1. WV2O6 (P42/mnm), In substituting for W, 1 in 4: hybrid DFT (HSE06) (remark: doubtful: it includes the strain energy of another functional's geometry) substitution energy E_sub 3.66 eV
2. Au₄Cu₃Zn (C2/m, no. 12), Cd atom occupying a Cu lattice site (Cd_Cu) (next to 8 Au and 4 Zn), 1 in 12: PET-OMat-S (machine-learned potential) substitution energy E_sub 0.10 eV
3. hcp silver (P6₃/mmc, no. 194), substitutional Pd impurity (Pd_Ag), 1 in 36: rev-vdW-DF2 (remark: doubtful: it includes the strain energy of another functional's geometry) substitution energy E_sub -0.06 eV
4. calcium orthostannate (Pbam, no. 55), Zr atom occupying a Sn lattice site (Zr_Sn), 1 in 4: hybrid DFT (HSE06) substitution energy E_sub -5.32 eV
5. Y₂BiTe (R-3m, no. 166), Se atom occupying a Te lattice site (Se_Te), 1 in 7: SevenNet-0 (machine-learned potential) substitution energy E_sub -0.76 eV
6. La2IrGe3 (P6/mmm), Pd substituting for Ir, 1 in 4: DFT (r2SCAN) substitution energy E_sub -0.37 eV
7. zinc-blende CdTe (F-43m), Hf substituting for Cd, 1 in 16: DFT (r2SCAN) (remark: doubtful) substitution energy E_sub 1.52 eV
8. Rh₄Zn₃Sb (I4/mmm, no. 139), Pb atom occupying a Sb lattice site (Pb_Sb), 1 in 4: DFT (PBEsol) substitution energy E_sub 1.19 eV
9. Zr3Nb2MoN6 (P3m1), Ta substituting for Nb (site 2 of 2), 1 in 8: DFT (r2SCAN) substitution energy E_sub 0.07 eV
10. chalcopyrite ZnSiAs2 (I-42d), Ir substituting for Si, 1 in 8: r2SCAN+D3(BJ)-ATM (remark: doubtful: it includes the strain energy of another functional's geometry) substitution energy E_sub 1.59 eV
11. LiLa₂FeO₆ (R-3, no. 148), Lu atom occupying a La lattice site (Lu_La), 1 in 8: DFT (PBEsol) (remark: not the ground state) substitution energy E_sub 0.80 eV
12. Sn₃Si₁₁C₂ (P3m1, no. 156), Ge atom occupying a Sn lattice site (Ge_Sn) (site 1 of 3), 1 in 9: hybrid DFT (HSE06) substitution energy E_sub -0.91 eV
13. HfFe₄Al₈ (I4/mmm, no. 139), Pb atom occupying an Al lattice site (Pb_Al) (12-fold site), 1 in 32: BEEF-vdW (remark: doubtful: it includes the strain energy of another functional's geometry) substitution energy E_sub 3.03 eV
14. Ti₈C₅ (R-3m, no. 166), Rh atom occupying a Ti lattice site (Rh_Ti) (3-fold site), 1 in 16: DFT (PBEsol) substitution energy E_sub 0.99 eV
15. Fr₂PdSe₂ (Immm, no. 71), P atom occupying a Se lattice site (P_Se), 1 in 14: r2SCAN+D3(BJ)-ATM (remark: doubtful: it includes the strain energy of another functional's geometry) substitution energy E_sub 1.65 eV
16. Y₂NiGe₃ (P6/mmm, no. 191), Pt atom occupying a Ni lattice site (Pt_Ni), 1 in 4: DFT (PBEsol) substitution energy E_sub -0.56 eV